Calculated properties

Co(CO)3(NO) on CoSi2(111) with Si termination and an H precoverage of 8.1 per nm², 1.12 nm² cell / rev-vdW-DF2 (remark: this method missed its lab check on clean surfaces; the layer rearranges into a lower form than its reference) / adsorption energy (negative if bound): -0.41 eV / change in adsorption energy from the clean surface (positive if weaker): -0.02 eV